DFT results

Crystal  Theory  Remark  Result
I-4 ZnAl2Te4(100) on F-43m InP(100)  r2SCAN+rVV10 with HSE06 band edges  -  valence offset (film less substrate) -0.237 eV; conduction offset (film less substrate) 0.577 eV
PtF₄(010) covered by BaSe(100)  r2SCAN+rVV10 with HSE06 band edges  -  valence offset (film less substrate) 2.04 eV; conduction offset (film less substrate) 1.40 eV
NaYS₂(10-14) covered by SrF₂(110), lattice match 2  r2SCAN+rVV10 with HSE06 band edges  -  valence offset (film less substrate) -4.95 eV; conduction offset (film less substrate) 0.943 eV
MgTi₂O₅(110) covered by monoclinic HfZrO₄(001) [ferroelectric hafnia (100)]  r2SCAN+rVV10 with HSE06 band edges  -  valence offset (film less substrate) 0.0445 eV; conduction offset (film less substrate) 1.31 eV
Cu₃VS₄(110) covered by BiFeO₃(11-20)  r2SCAN+rVV10 with HSE06 band edges  -  valence offset (film less substrate) -1.45 eV; conduction offset (film less substrate) -0.0676 eV
P4/nmm SmSF(001) on F-43m GaAs(110)  r2SCAN+rVV10 with HSE06 band edges  4f levels left out  valence offset (film less substrate) -2.17 eV; conduction offset (film less substrate) -1.44 eV
rhombohedral LaAlO₃(01-12) covered by BaSe(100)  r2SCAN+rVV10 with HSE06 band edges  -  valence offset (film less substrate) 0.939 eV; conduction offset (film less substrate) -1.64 eV
PbSe(110) covered by Ga₂AsP(112) [zincblende (110)]  r2SCAN+rVV10 with HSE06 band edges  -  valence offset (film less substrate) -0.0625 eV; conduction offset (film less substrate) 1.39 eV
Si(100) covered by NiO(100)  r2SCAN+rVV10 with HSE06 band edges  -  valence offset (film less substrate) -1.98 eV; conduction offset (film less substrate) 1.53 eV
BaSnO₃(100) covered by PtAs₂(100)  r2SCAN+rVV10 with HSE06 band edges  -  valence offset (film less substrate) 2.22 eV
Ta₃N₅(110) covered by BiO₂(100)  r2SCAN+rVV10 with HSE06 band edges  -  valence offset (film less substrate) -1.56 eV; conduction offset (film less substrate) -1.48 eV
Fm-3m LiI(100) on P42/mnm SnO2(110), fit 2  r2SCAN+rVV10 with HSE06 band edges  -  valence offset (film less substrate) 2.22 eV; conduction offset (film less substrate) 4.33 eV
Cmc21 Rb2S3(010) on I-4 Cu2ZnSnS4(100), fit 2  r2SCAN+rVV10 with HSE06 band edges  -  valence offset (film less substrate) -0.757 eV; conduction offset (film less substrate) 0.308 eV
Sr₃BiN(100) covered by SrZnF₄(001)  r2SCAN+rVV10 with HSE06 band edges  -  valence offset (film less substrate) -7.16 eV; conduction offset (film less substrate) -0.230 eV
rhombohedral Al₂O₃(01-12) covered by BeS(110)  r2SCAN+rVV10 with HSE06 band edges  -  valence offset (film less substrate) 3.02 eV; conduction offset (film less substrate) -1.10 eV
GaAs(100) covered by BiSe₂(100)  r2SCAN+rVV10 with HSE06 band edges  -  valence offset (film less substrate) -0.224 eV; conduction offset (film less substrate) -0.586 eV
Pm-3m LaAlO3(110) on F-43m BN(110)  r2SCAN+rVV10 with HSE06 band edges  -  valence offset (film less substrate) -1.88 eV; conduction offset (film less substrate) -2.80 eV
P3121 Te(10-10) on P2/c InTaO4(110)  r2SCAN+rVV10 with HSE06 band edges  -  valence offset (film less substrate) 2.93 eV; conduction offset (film less substrate) -2.02 eV
Bi₂OS₂(001) covered by PbSe(100)  r2SCAN+rVV10 with HSE06 band edges  -  valence offset (film less substrate) 0.905 eV; conduction offset (film less substrate) 0.276 eV
Fe₂O₃(0001) covered by Cr₂O₃(0001)  r2SCAN+rVV10 with HSE06 band edges  -  valence offset (film less substrate) 0.399 eV; conduction offset (film less substrate) 1.50 eV
Fd-3m Ge(110) on I-42d CuInS2(101), fit 2  r2SCAN+rVV10 with HSE06 band edges  -  valence offset (film less substrate) 0.810 eV; conduction offset (film less substrate) 0.293 eV
Fm-3m CaO(100) on P4/nmm BiOF(001)  r2SCAN+rVV10 with HSE06 band edges  -  valence offset (film less substrate) 1.15 eV; conduction offset (film less substrate) 2.26 eV
tetragonal BaTiO₃(100) covered by Al₅C₃N(0001)  r2SCAN+rVV10 with HSE06 band edges  -  valence offset (film less substrate) 2.20 eV; conduction offset (film less substrate) 1.22 eV
Fm-3m CaSe(100) on I-42d SiO2(001)  r2SCAN+rVV10 with HSE06 band edges  -  valence offset (film less substrate) 3.69 eV; conduction offset (film less substrate) -1.29 eV